First-principles data

Task: estimate the HSE06 result for Ba2Ca(BO3)2 [C2/m].
Answer: magnetic moment 0.00 μB per atom

Task: estimate the r²SCAN result for Sc4As3S [Cmmm].
Answer: particle elongation (Gibbs–Wulff construction) 1.06, flatness of the crystal's equilibrium form 1.001, percentage area of the main crystallographic form in the equilibrium habit 68 %, area-averaged γ of the equilibrium crystal shape (ECS) 0.70 J/m2, formation energy of a 5-nanometer particle -1.621 eV atom⁻¹ and equilibrium crystal shape (ECS) sphericity Ψ 0.81

Q: What does r2SCAN+rVV10 give for trechmannite (AgAsS2)?
A: The formation energy is -0.18 eV atom⁻¹.

Q: What does r²SCAN give for IrGe4 (10-12) [P3121]?
A: The γ_surf is 1.05 J/m2.